{"compound": "B1 YN", "method": "HSEsol", "computed bandgap energy [eV]": 0.97, "lab value": "band gap 1.5 eV"}
{"compound": "chalcopyrite SnCdP2", "space_group": "No. 122", "method": "evGW0", "computed bandgap energy [eV]": 1.22, "lab value": "band gap 1.16 eV (chalcopyrite, 300 K, direct, undoped)"}